At the TM level, BaMnO2 (P3121) shows a calculated band gap E_g of 0.00 eV.